Simulation summary

Crystal, Space group, Functional, Result
Ir1 Ni2 V1, I-4m2, r²SCAN, Re(ε) at 633 nm 12; ε″(633 nm) 49
Ag1 C2 Na3 O6, C2/m, HSE, theoretical VBM–CBM gap 4.02 eV
ordered Mg0.5Zn0.5Cu2, F-43m, r²SCAN, ε2^inter(3 eV) 7.5; ε2^inter(5 eV) 5.0
P1 Pd6 Si1 Sr2, R-3m, r²SCAN, density of states at the Fermi level 0.43 per eV per atom
Cr1 V2 W1, Fm-3m, r²SCAN, volume 13.7 Å^3/atom
Ir1 Mo1 Ta1 V1, F-43m, r²SCAN, V atomic magnetic moment μ(V) 0.84 μB; Mo atomic magnetic moment μ(Mo) -0.22 μB; Ir atomic magnetic moment μ(Ir) 0.07 μB
Bi1 Cr1 O3, C2/c, r2SCAN+U, per-atom electron population of the occupied Bi(6s) states 1.8; centre of gravity of the occupied Bi 6s states with respect to the top of the valence band -8.84 eV; per-atom electron population of the occupied Bi(6p) states 1.3; centre of gravity of the occupied Bi 6p states with respect to the top of the valence band -4.26 eV; per-atom electron population of the occupied Cr(3d) states 4.1; centre of gravity of the occupied Cr 3d states with respect to the top of the valence band -2.45 eV
B2 Ga1 Lu1 O6, R-3, r2SCAN shifted to the HSE06 gap, direct absorption edge (α = 1 μm⁻¹) 7.10 eV; theoretical energy difference ΔE (absorption onset minus band gap) 0.22 eV; direct absorption edge (α = 10 μm⁻¹) 7.68 eV; 589 nm absorption coefficient due to k-conserving transitions 0.00 per μm; photovoltaic efficiency limit of a 0.5 μm film from direct optical transitions 0.0 %
CuOsCl6, C2/m, r2SCAN+rVV10, distance to the convex hull 12 meV/atom; cohesive energy (E_coh) 3.29 eV per atom; ρ_calc 4.25 g/cm³; E_form (SOC) -0.719 eV per atom
Br1 N2 Sr2, C2/c, r²SCAN, distance to the convex hull 3 meV/atom; cohesive energy (E_coh) 4.16 eV per atom; ρ_calc 4.42 g/cm³
Ca1 Ge1 Pt3, P4mm, r²SCAN, shear modulus μ 53.1 GPa; elastic modulus 141 GPa; Poisson's ratio ν 0.33; ρ_calc 12.5 g/cm³; bulk modulus −V(∂P/∂V) 136 GPa; A^U 0.18
Ge1 Sb2 Se1 Y4, P2/m, r2SCAN+rVV10, ε2^inter(3 eV) 9.1; ε2^inter(5 eV) 9.6
Mg1 Ni1 Sc1, Cmcm, r²SCAN, elastic constant C44 54.0 GPa; elastic constant C55 50.1 GPa; elastic constant C66 30.1 GPa
Sc5 Te6, P-3m1, r2SCAN+rVV10, per-atom electron population of the occupied Sc(3d) states 1.9; Sc 3d-band center vs. EF (occupied states) -2.83 eV; per-atom electron population of the occupied Te(5s) states 1.7; Te 5s-band center vs. EF (occupied states) -12.21 eV; per-atom electron population of the occupied Te(5p) states 4.7; Te 5p-band center vs. EF (occupied states) -3.84 eV
S1 Sn3 Te2, Immm, r2SCAN+rVV10, intensity reflection coefficient at 450 nm 68 %; intensity reflection coefficient at 550 nm 69 %; intensity reflection coefficient at 633 nm 68 %; intensity reflection coefficient at 650 nm 67 %
S6 Sr2 Tl2 U1, C2/m, r2SCAN+rVV10, minimum U–S interatomic distance 2.56 Å; minimum Sr–S interatomic distance 2.96 Å; minimum Tl–S interatomic distance 3.09 Å